Calculated properties

| formula | system | theory | strain energy [meV per atom] | average in-plane stress (tensile positive) [GPa] |
|---|---|---|---|---|
| zinc blende SiC | -2% (111) biaxial strain | GFN1-xTB (tight binding) | 14.37 | -10.52 |